crystal  system  method  remark  common logarithm of the reaction probability per surface collision from the gas phase at 300 °C, layer blocking not included
the reaction TiBr4* → TiBr3* + Br* on Si-terminated C54-TiSi2(111) precovered with 10.3 Cl per nm²  1.36 nm² cell  harmonic transition-state theory on r2SCAN+rVV10//rev-vdW-DF2  the same calculation in rev-vdW-DF2 missed its lab check on clean surfaces' barriers; the layer has a lower arrangement that the search missed; the saddle has no imaginary mode on a rigid slab; the surface itself rearranges; counts from the reactant's rearranged layer; the top may be too high, as its layer is in a higher form than the reactant's; may include a further rebuilding of the surface; may be too fast, as any rise to the separated fragments isn't counted  -10.8
dissociation of adsorbed CH3OH into adsorbed CH2OH and H on Ru(0001) at an EtCp precoverage of 1.3 nm⁻²  slab cell with a surface area of 1.59 nm²  harmonic transition-state theory on r2SCAN+rVV10//rev-vdW-DF2  the same calculation in rev-vdW-DF2 missed its lab check on clean surfaces' barriers; any barrier to entering the layer is left out  -2.7